First-principles data

an O vacancy near the interface of amorphous HfO2 on amorphous InGaZn4O7, 6.7 Å into the amorphous InGaZn4O7 from interface 1, at a site bonded to 2 Ga + 1 Zn / HISS (remark: one site in one model; one charge is only metastable; not converged with the cell's size; a lower structure may be missing; the same calculation in HSE06 missed its lab check) / transition level above valence band of amorphous InGaZn4O7 (+2/+1) 4.73 eV
V_O near the a-Al2O3/a-InGaZn4O7 interface, interface 1, depth 0.1 Å into a-Al2O3, CN(Al) = 2, CN(Zn) = 2 / HISS (remark: one site in one model; one charge is only metastable; a nearby site is lower; a lower state of another sort isn't counted; not converged with the cell's size; a lower structure may be missing; the same calculation in HSE06 missed its lab check) / transition level above valence band of amorphous InGaZn4O7 (+2/+1) 3.78 eV